With r²SCAN+rVV10, we obtain for the reaction N-Zr(NEtMe)3* + NH3 + NH3 → N-Zr(NH2)(NEtMe)2* + HNEtMe + NH3 (co-reactant's ligand exchange; following N-H* + Zr(NEtMe)4 → N-Zr(NEtMe)3* + HNEtMe; the grafted Zr is bonded to one NH and one NH2 of the surface) on β-Si3N4(0001) surface with 6.0 NH2/nm² and 6.0 NH/nm² (periodic cell with a 1.50 nm² cross section) (remark: charges from the smooth valence density) a net charge on the reacting Zr atom from Bader analysis of the transition state of 2.42 e. With LDA, we obtain for monoclinic (P21/c) ZrO2 with Ca on 6.25% of the cation sites and Ta on 12.5% of the cation sites (stress-free, one quasi-random Zr26Ta4Ca2O64 cell) (remark: not checked against measurements) a total energy relative to the ferroelectric orthorhombic phase (Pca21) of -51.1 meV per formula unit. With ωB97M-V//ωB97X-D3(BJ), we obtain for the gas-phase oxidative addition RhCl(PF3) + SiHCl3 → RhH(SiCl3)Cl(PF3) (remark: this method missed its lab check on activation energies) an enthalpy change from the isolated reactants to the transition state of step 2 of 2 on the S = 1 surface at 298 K of 55.7 kJ mol⁻¹. With HSE06-D3(BJ)//r²SCAN+rVV10, we obtain for the reaction Ti(NMe2)4 → Ti(NMe2)3* + NMe2* (dissociative adsorption) on bare InP(110) (1.47 nm² cell) (remark: r2SCAN+rVV10 missed its lab check on barriers; a higher saddle may lie on the way; the saddle covers only a later part of the step; the saddle covers only part of the step; the saddle may be that of another motion) a reverse activation energy of 0.11 eV.